DFT results

| compound | space group | theory | volume [Å³ per atom] |
|---|---|---|---|
| Al₂GaIn₂P₅ | Cm | PET-OMat-S (machine-learned potential) | 22.9 |
| ZrSnS4 | Imma | PET-MAD-S 1.6+D3(BJ) (machine-learned potential) | 23.4 |